Calculated properties

| compound | space group | system | method | density of states within about 0.4 eV of the Fermi level [states/eV per atom] |
|---|---|---|---|---|
| TiV2Sb | P42/mmc | - | r²SCAN+SOC | 1.143 |
| Cu1 La4 O7 | C2/m | hafnium replacing lanthanum (Hf(La)) (8-fold site), site fraction 1/12 | vdW-DF-C09 | 0.096 |